{"compound": "CaRhSn₂", "space_group": "No. 63", "method": "PBE", "formation energy [eV/atom]": -0.6}
{"compound": "LiTi₂Mn₂Al", "space_group": "No. 12", "method": "r2SCAN", "formation energy [eV/atom]": -0.1}
{"compound": "SrCa₃S₄", "space_group": "No. 12", "method": "HSEsol", "formation energy [eV/atom]": -2.4}
{"compound": "TaOF₃", "space_group": "No. 160", "method": "r2SCAN+rVV10", "formation energy [eV/atom]": -3.4}
{"compound": "MgP₂O₆", "space_group": "No. 15", "method": "r2SCAN+rVV10", "formation energy [eV/atom]": -2.6}
{"compound": "Zr₂Tl₃C", "space_group": "No. 194", "method": "r2SCAN", "formation energy [eV/atom]": -0.4}
{"compound": "CsScF₄", "space_group": "No. 123", "method": "PBE", "formation energy [eV/atom]": -3.6}
{"compound": "Ba₃MnSe₄", "space_group": "No. 217", "method": "r2SCAN", "formation energy [eV/atom]": -1.9}
{"compound": "Lu₂AgCuSe₄", "space_group": "No. 10", "method": "r2SCAN", "formation energy [eV/atom]": -1.3}
{"compound": "ErRhGe", "space_group": "No. 62", "method": "r2SCAN", "formation energy [eV/atom]": -1.1}
{"compound": "Cs₂CaF₄", "space_group": "No. 139", "method": "r2SCAN", "formation energy [eV/atom]": -3.5}
{"compound": "Zr2FeSb2", "space_group": "Pmn21", "method": "r2SCAN", "formation energy [eV/atom]": -0.6}
{"compound": "Rb₂Ta₂O₃F₆", "space_group": "No. 164", "method": "HSE06", "formation energy [eV/atom]": -3.2}
{"compound": "TlCaHfF7", "space_group": "Cmcm", "method": "r2SCAN", "formation energy [eV/atom]": -3.7}
{"compound": "Na₂HgMoF₄", "space_group": "No. 87", "method": "r2SCAN+U", "formation energy [eV/atom]": -2.3}
{"compound": "spinel Lu₂CdS₄", "method": "r2SCAN+rVV10", "formation energy [eV/atom]": -1.9}
{"compound": "Mn₂PdPt", "space_group": "No. 139", "method": "r2SCAN", "formation energy [eV/atom]": -0.7}
{"compound": "Cu₂MgTiO₄", "space_group": "No. 10", "system": "treated as non-magnetic", "method": "r2SCAN", "formation energy [eV/atom]": -2.2}
{"compound": "CsLiCdS₂", "space_group": "No. 156", "method": "r2SCAN", "formation energy [eV/atom]": -1.2}
{"compound": "NaPdSn", "space_group": "I-42m", "method": "r2SCAN", "formation energy [eV/atom]": -0.4}
{"compound": "LiYS₂", "space_group": "No. 166", "method": "r2SCAN+rVV10", "formation energy [eV/atom]": -2.1}
{"compound": "Na₂SrCu₂As₂", "space_group": "No. 194", "method": "r2SCAN", "formation energy [eV/atom]": -0.6}
{"compound": "Ag8O7", "space_group": "I-4m2", "method": "r2SCAN", "formation energy [eV/atom]": -0.1}
{"compound": "Zr₆Ta₃Mo₂C₉", "space_group": "No. 139", "method": "r2SCAN", "formation energy [eV/atom]": -0.7}
{"compound": "NaCl-type BaO", "method": "HSE06", "formation energy [eV/atom]": -2.6, "observed": "formation enthalpy = -133.4 kcal/mol (rock-salt, 298 K)"}
{"compound": "K₄VBr₆", "space_group": "No. 229", "method": "r2SCAN+U+rVV10", "formation energy [eV/atom]": -1.7}
{"compound": "NiHf₂Te₂", "space_group": "No. 194", "method": "r2SCAN+rVV10", "formation energy [eV/atom]": -0.4}
{"compound": "CsRbF₂", "space_group": "No. 227", "method": "PBE", "formation energy [eV/atom]": -2.6}
{"compound": "K₂Ta₃Se₉", "space_group": "No. 8", "method": "r2SCAN", "formation energy [eV/atom]": -0.9}
{"compound": "TaFeB4", "space_group": "Cmmm", "method": "r2SCAN", "formation energy [eV/atom]": -0.3}
{"compound": "Th₂AgAl₃", "space_group": "No. 191", "method": "r2SCAN", "formation energy [eV/atom]": -0.4}
{"compound": "VIBr₂", "space_group": "No. 40", "method": "r2SCAN+rVV10", "formation energy [eV/atom]": -1.0}